crystal  system  functional  remark  core-level C 1s binding-energy shift (relative to C bonded to H, 2 C and Ru in gaseous Ru(EtCp)(dmpd), 1.42, 1.43 and 2.20 Å from its heavy neighbours) [eV]  initial-state part of the C 1s shift (relative to C bonded to H, 2 C and Ru in gaseous Ru(EtCp)(dmpd), 1.42, 1.43 and 2.20 Å from its heavy neighbours) [eV]  final-state (screening) part of the C 1s shift (relative to C bonded to H, 2 C and Ru in gaseous Ru(EtCp)(dmpd), 1.42, 1.43 and 2.20 Å from its heavy neighbours) [eV]
α-cristobalite SiO2(101) with 4.9 single silanols per nm²  C atom (in C7H9Ru; bonded to H, 2 C and Ru; one of 4 alike) of the adsorbed product of the step O-H* + Ru(EtCp)(dmpd) → O-Ru(EtCp)* + Hdmpd (dmpd = 2,4-dimethylpentadienyl), coverage 0.61 per nm²  r2SCAN ΔSCF on r2SCAN+rVV10 geometries  not checked against measurements; the product may have lower forms  0.53  0.78  -0.25